AsPTe3 (#12) by rVV10 (remark: doubtful: the cell and its end members may not have kept one structure) => energy relative to the composition-weighted average of As2Te3 and P2Te3 in their R-3m forms 5.731 meV per atom